Calculated properties

With rev-vdW-DF2, we obtain for RuO(PhEt) adsorbed on Ru(10-11) (PhEt: ethylbenzene) a shortest bond from adsorbate Ru to surface Ru of 2.53 Å, a shortest bond from adsorbate C to surface Ru of 2.16 Å, a shortest bond from adsorbate O to surface Ru of 2.04 Å, a longest C-C bond length within the adsorbate of 1.53 Å, a Ru-C bond length within the adsorbate of 2.44 Å and a Ru-O bond length within the adsorbate of 1.99 Å.